PBEsol predicts that akimotoite (MgSiO3) (R-3) has a lowest zone-centre optic mode frequency (negative when imaginary) of 279.4 cm-1.

PBEsol gives SnSi2 (I-4m2, #119) a lowest zone-centre optic mode frequency (negative when imaginary) of 60.81 cm-1.

PBEsol predicts that actinium mononitride (P63mc, #186) (ε_biax = +0.75% in the (0001) plane) has a lowest zone-centre optic mode frequency (negative when imaginary) of 63.68 cm-1.

PBE gives orthorhombic iron diselenide ([001] axis strained uniaxially by -1.5%) (remark: doubtful) a lowest zone-centre optic mode frequency (negative when imaginary) of 143.6 cm-1.